Task: estimate the r²SCAN+U result for La2LiMoO6 (P21/c, no. 14).
Answer: formation energy -3.03 eV per atom

Q: What does DFT (r2SCAN) give for HfTa2C3 (Immm)?
A: The formation energy is -0.85 eV per atom.

Q: What does hybrid DFT (HSE06) give for CuInS5Zn3 (P1, no. 1)?
A: The formation energy is -0.83 eV per atom.

Task: estimate the DFT (r2SCAN) result for HfN2Ti2 (C2/m, no. 12).
Answer: formation energy -1.58 eV per atom